DFT results

Q: What does r2SCAN give for Pt substituting for Cu (site 2 of 5) in Cu5Al11 (P4mm) (20% Pt)?
A: The unit-cell edge length a is 3.878 angstrom, the cell parameter along the c axis is 15.31 angstrom, the average nearest-neighbor distance at the 12-coordinate dopant site is 2.763 angstrom and the ΔV_atom/V_atom is 0.143 %.

Task: estimate the r2SCAN result for a cadmium substitutional on indium (Cd_In) in InNOZn (No. 26) (1 out of 8).
Answer: unit-cell edge length a 3.422 angstrom, lattice parameter b 5.854 angstrom, cell parameter along the c axis 5.469 angstrom, average nearest-neighbor distance at the 4-coordinate dopant site 2.227 angstrom and ΔV_atom/V_atom 0.185 %

Task: estimate the r2SCAN result for a tin substitutional on tellurium (Sn_Te) in stannite-type Cu2GeTe4Zn (1 out of 16).
Answer: unit-cell edge length a 6.013 angstrom, cell parameter along the c axis 12.03 angstrom, average nearest-neighbor distance at the 4-coordinate dopant site 2.623 angstrom and ΔV_atom/V_atom -0.134 %

Task: estimate the r2SCAN result for Ni substituting for Rh in TaMn4Rh (F-43m) (1 in 4).
Answer: unit-cell edge length a 6.621 angstrom, average nearest-neighbor distance at the 16-coordinate dopant site 2.756 angstrom and ΔV_atom/V_atom -0.623 %

Task: estimate the r2SCAN result for FHK2 (No. 123).
Answer: unit-cell edge length a 3.851 angstrom and cell parameter along the c axis 5.437 angstrom

Task: estimate the r2SCAN result for γ-AlTi (No. 123).
Answer: unit-cell edge length a 2.815 angstrom and cell parameter along the c axis 4.053 angstrom
When AlTi (tetragonal P4/mmm) is measured, a = 2.826, c = 4.074 Å (phase in multiphase Dy-doped Ti-Al alloy, XRD Rietveld refinement).

Task: estimate the r2SCAN result for Mg substituting for Sc in LaScO3 (P-6m2) (1 in 12).
Answer: unit-cell edge length a 5.974 angstrom, cell parameter along the c axis 3.017 angstrom, average nearest-neighbor distance at the 6-coordinate dopant site 2.221 angstrom and ΔV_atom/V_atom 0.042 %

Task: estimate the r2SCAN result for LaScIn (P4/nmm).
Answer: unit-cell edge length a 4.835 angstrom, cell parameter along the c axis 7.736 angstrom, D_calc 5.485 g/cm³, mean distance to the closest neighbouring atom 3.098 angstrom and minimum distance between any two atoms 2.987 angstrom

Q: What does r2SCAN give for an antimony substitutional on germanium (Sb_Ge) in GeIrTi (No. 187) (1 out of 12)?
A: The unit-cell edge length a is 4.273 angstrom, the cell parameter along the c axis is 2.875 angstrom, the average nearest-neighbor distance at the 3-coordinate dopant site is 2.582 angstrom and the ΔV_atom/V_atom is 1.279 %.

Q: What does PBEsol give for a copper substitutional on magnesium (Cu_Mg) in spinel Mg2O4V (1 out of 8)?
A: The unit-cell edge length a is 8.325 angstrom, the average nearest-neighbor distance at the 6-coordinate dopant site is 2.133 angstrom and the ΔV_atom/V_atom is -0.097 %.

Q: What does r2SCAN give for a ruthenium substitutional on niobium (Ru_Nb) in monoclinic LaNbO4 (25% Ru doping)?
A: The unit-cell edge length a is 7.276 angstrom, the lattice parameter b is 11.53 angstrom, the cell parameter along the c axis is 5.159 angstrom, the average nearest-neighbor distance at the 4-coordinate dopant site is 1.856 angstrom and the ΔV_atom/V_atom is -1.286 %.

Task: estimate the r2SCAN result for B substituting for C (site 4 of 5) in Ti3VWC5 (R3m) (1 in 20).
Answer: unit-cell edge length a 3.043 angstrom, cell parameter along the c axis 37.26 angstrom, average nearest-neighbor distance at the 6-coordinate dopant site 2.185 angstrom and ΔV_atom/V_atom 0.372 %